Computed values

| compound | space group | system | theory | result |
|---|---|---|---|---|
| Al<sub>2</sub>RuPd | Fm-3m, no. 225 | lattice parameters set to Hf<sub>2</sub>RuPd values | r²SCAN-L | electronic density of states near the Fermi level (within about 0.2 eV) 0.539 states/eV per atom |
| AuNiSn | P4/nmm | - | SCAN | electronic density of states near the Fermi level (within about 0.2 eV) 0.593 states/eV per atom |
| 1T-TaS<sub>2</sub> | P-3m1, no. 164 | biaxially strained by +1.2% in the (0001) plane | DFT (LDA) | electronic density of states near the Fermi level (within about 0.2 eV) 0.512 states/eV per atom; mean magnitude of the group velocity on the Fermi surface 5.238 10⁵ m/s; strain energy 3.637 meV/atom; mean in-plane normal stress in the tension-positive convention 2.450 GPa |
| MnAu5 | Cmmm | - | DFT (r2SCAN) | electronic density of states near the Fermi level (within about 0.2 eV) 0.319 states/eV per atom; spin polarisation in the vicinity of the Fermi level -20.01 %; highest spin magnetic moment among all atomic sites 4.434 Bohr magnetons |
| HfVTi<sub>2</sub>N<sub>4</sub> | Cmmm, no. 65 | - | DFT (r2SCAN) | electronic density of states near the Fermi level (within about 0.2 eV) 0.452 states/eV per atom |
| BaCrF<sub>6</sub> | R-3m, no. 166 | - | WC | electronic density of states near the Fermi level (within about 0.2 eV) 0.906 states/eV per atom; spin polarisation in the vicinity of the Fermi level 100 %; highest spin magnetic moment among all atomic sites 1.855 Bohr magnetons |
| WPtNi | I4mm, no. 107 | - | WC | electronic density of states near the Fermi level (within about 0.2 eV) 0.893 states/eV per atom; mean magnitude of the group velocity on the Fermi surface 3.653 10⁵ m/s |
| Ta6Te3S | Amm2 | -3% uniaxial strain along [010] | HISS+SOC | electronic density of states near the Fermi level (within about 0.2 eV) 0.425 states/eV per atom |
| Sc<sub>2</sub>O<sub>2</sub>Te | P-3m1, no. 164 | - | DFT (PBEsol) | electronic density of states near the Fermi level (within about 0.2 eV) 0.130 states/eV per atom; arithmetic mean of the Voigt and Reuss shear moduli 62.64 GPa; polycrystalline Young's modulus (Hill) 160.1 GPa; C11 191.6 GPa; C12 84.50 GPa; C13 80.84 GPa |
| Ti2InZn | P4/mmm | - | HSEsol | electronic density of states near the Fermi level (within about 0.2 eV) 0.827 states/eV per atom; mean magnitude of the group velocity on the Fermi surface 2.975 10⁵ m/s |
| Al<sub>4</sub>N<sub>3</sub>Sb | Cm, no. 8 | - | optB88-vdW | electronic density of states near the Fermi level (within about 0.2 eV) 0.247 states/eV per atom |
| TaNi<sub>5</sub> | Cmmm, no. 65 | (001) biaxial strain, ε<sub>∥</sub> = -2.25%, ε<sub>⊥</sub> = 0 | AM05 | electronic density of states near the Fermi level (within about 0.2 eV) 0.755 states/eV per atom |
| La<sub>2</sub>RhPd | Amm2, no. 38 | - | r²SCAN+D3(BJ) | electronic density of states near the Fermi level (within about 0.2 eV) 0.563 states/eV per atom; mean magnitude of the group velocity on the Fermi surface 5.348 10⁵ m/s |
| NbV<sub>2</sub>In<sub>3</sub> | C2/m, no. 12 | - | WC | electronic density of states near the Fermi level (within about 0.2 eV) 0.873 states/eV per atom |
| Zr<sub>3</sub>NiO | Cmcm, no. 63 | biaxially strained by +1.5% in the (010) plane | HLE17 | electronic density of states near the Fermi level (within about 0.2 eV) 0.747 states/eV per atom |
| NbTiSSe<sub>3</sub> | P3m1, no. 156 | - | DFT (LDA) | electronic density of states near the Fermi level (within about 0.2 eV) 0.564 states/eV per atom |